Simulation summary

| crystal | case | method | remark | isotropic part of the ²⁹Si hyperfine tensor [MHz] | silicon-29 dipolar hyperfine coupling constant (A∥ − A_iso)/2 [MHz] |
|---|---|---|---|---|---|
| Si | Co on a lattice site, charge -1, spin 1, about Cs symmetry, nucleus: Si with 1 Co at 2.33 Å and 3 Si at 2.34 to 2.37 Å, 2.33 Å from the atom with the most spin | DD-PBE0 on HSE06 geometries | rough, as it's sensitive to the k-mesh; the isotropic part lacks core polarization | 25.1 | 3.01 |